{"formula": "K2TlCeSe4", "sg": "P2/m, no. 10", "xc": "r2SCAN+rVV10", "plasma energy ħω_p [eV]": 1.39, "rms Fermi velocity ⟨v_F²⟩^(1/2) [×10⁵ m/s]": 1.43, "ρλ [×10⁻¹⁶ Ω m²]": 73.5, "min. plasma freq. [eV]": 0.57, "max. plasma freq. [eV]": 1.76, "resistivity scaling figure of merit ρλ for the best axis [×10⁻¹⁶ Ω m²]": 50.0}
{"formula": "Y3IrPdAgIn3", "sg": "P-6, no. 174", "xc": "r2SCAN", "N(E_F) with SOC [per eV per atom]": 0.51}
{"formula": "C5H8NO8PSr2", "sg": "P-1", "xc": "r2SCAN+rVV10", "conduction-band effective mass [m_e]": 4.10}
{"formula": "Hf2NbIr", "sg": "P4/mmm, no. 123", "xc": "r2SCAN", "average partial charge on hafnium by Bader partitioning [e]": 1.22, "average partial charge on niobium by Bader partitioning [e]": -0.52, "average partial charge on iridium by Bader partitioning [e]": -1.91}